DFT results

| crystal | symmetry | case | functional | result |
|---|---|---|---|---|
| Cu$_2$GaAl$_2$ | P3m1, No. 156 | at 8 GPa | LDA (VWN) | N(E) within ~0.2 eV of E$_F$ 0.269 states/eV per atom |
| ZrRu$_3$C | Pm-3m, No. 221 | at 6 GPa | r²SCAN | N(E) within ~0.2 eV of E$_F$ 0.278 states/eV per atom |
| Pb$_2$BiTaO$_6$ | P4/mmm, No. 123 | - | PW91 | N(E) within ~0.2 eV of E$_F$ 0.149 states/eV per atom |
| TaWCN | P4/mmm, No. 123 | - | rSCAN | N(E) within ~0.2 eV of E$_F$ 0.487 states/eV per atom; mean carrier speed at the Fermi energy 6.710 10⁵ m/s |
| Co$_3$NiSi$_4$ | R3, No. 146 | +1.2% uniaxial strain along [0001] | PBE | N(E) within ~0.2 eV of E$_F$ 0.391 states/eV per atom |
| HfSc$_3$N$_4$ | Pm-3m, No. 221 | +1.5% uniaxial strain along [001] | WC | N(E) within ~0.2 eV of E$_F$ 0.150 states/eV per atom |
| AuAgZn$_2$ | Fm-3m, No. 225 | - | PBEsol+SOC | N(E) within ~0.2 eV of E$_F$ 0.245 states/eV per atom; mean carrier speed at the Fermi energy 13.62 10⁵ m/s |
| Mg2AgCd | Fm-3m | +2% uniaxial strain along [111] | LDA | N(E) within ~0.2 eV of E$_F$ 0.264 states/eV per atom; mean carrier speed at the Fermi energy 12.93 10⁵ m/s; energy difference ΔE with respect to the unstrained lattice 2.991 meV per atom; σ (uniaxial, tension positive) 2.666 GPa |